First-principles data

| Compound | System | Method | Remark | log10 of the ratio of the uptake rate on W(110) to that on SiO2 at 150 °C | log10 of the ratio of the uptake rate on W(110) to that on SiO2 at 250 °C | log10 of the ratio of the uptake rate on W(110) to that on SiO2 at 350 °C |
|---|---|---|---|---|---|---|
| bare W(110) versus amorphous SiO2 with 4.1 OH per nm² | initial uptake of triethylaluminium after the inhibitor aniline (100 Pa; a full layer wherever it stays), precursor at 10 Pa | transition-state theory on r2SCAN+rVV10 (no better than guessing on published processes) | this method missed its lab check on sticking probabilities; first steps on ideal surfaces, not a film's selectivity; one patch of a glass that a learned potential made; the slab has a lower form; this approach missed its lab check on selectivity; uptake on W(110) may be too high | 0.0 | 0.0 | 0.0 |